DFT results

DFT (PBEsol) gives La$_3$N$_2$S (No. 164) a lowest Γ-point phonon frequency excluding acoustic modes (imaginary reported as negative) of 81.53 cm⁻¹. MACE-MPA-0 (machine-learned potential) predicts that Sr$_3$EuMg$_4$Bi$_8$ (No. 38) has a largest normal-mode wavenumber at the simulation cell's Brillouin-zone center of 238.5 cm⁻¹ and a EuMgBi$_2$–SrMgBi$_2$ mixing energy (I4/mmm endmembers as reference) of 1.535 meV/atom. DFT (r2SCAN) gives TiCu$_3$AgAl (No. 38) a volume of 14 A^3/atom. DFT (PBEsol) predicts that a Cl substitutional on O ($\mathrm{Cl_{O}}$) (site 1 of 2) in Na$_3$Ca$_2$TaO$_6$ (No. 70) (1 in every 12 substituted) (remark: doubtful: the moment doesn't fit the electron count, so bands are partly filled on this k-mesh) has a total magnetic moment per cell of 0.849 μB and a largest atomic spin magnetic moment of 0.254 μB. BEEF-vdW predicts that a neutral Nb vacancy in Ta7NbN4 (P3m1) (48-atom cell, from the pure elements) (remark: doubtful: it includes the strain energy of another functional's geometry) has a ΔE$_f$ of 2.5 eV. DFT (r2SCAN) gives Pb substituting for In (site 2 of 2) in Gd3InO6 (R-3) (1 in 4) a total magnetic moment per cell of 85 μB and a largest atomic spin magnetic moment of 6.913 μB. vdW-DF2 gives the (10-11) surface of Sn2Se3 (R-3c) (8.7 Å film) a WF of 5.4 eV. Experiment gives Cd0.8Zn0.2Te (alloy, F-43m) an optical gap of 1.57 eV (300 K, transmission cut-on energy, optical transmission). N12-SX gives Cd4ZnTe5 (I-4) a calculated minimum direct band gap of 1.580 eV. DFT (PBEsol) predicts that the (100) surface of URh2Ge2 (P4/nmm) (4.1 Å film) (remark: not the ground state) has a magnetic moment of 0.3 Bohr magnetons per atom. rev-vdW-DF2 predicts that a neutral Se vacancy (site 1 of 4) in a sheet of Sn3GeS4Se4 (36-atom cell) has an ionization potential (IP) of 5.8 eV. WC gives a Ti substitutional on vanadium ($\mathrm{Ti_{V}}$) in sulvanite-type Cu$_3$VTe$_4$ (1 in every 4 substituted) (remark: doubtful: it includes the strain energy of another functional's geometry) a substitutional energy of -0.9 eV. DFT (r2SCAN) predicts that La$_4$Ir$_4$Zn$_3$Pd (No. 10) has an electronic DOS in a window of about ±0.4 eV centered on the Fermi energy of 0.562 states/eV per atom, a Hill shear modulus of 35.03 GPa, a Young's modulus E in the Hill approximation of 96.11 GPa, a LaIrPd–LaIrZn mixing energy (Imma endmembers as reference) of -32.84 meV/atom, a Voigt-Reuss-Hill Poisson ratio ν$_{VRH}$ of 0.372 and a longitudinal sound velocity v$_l$ (polycrystalline) of 3.827 km/s.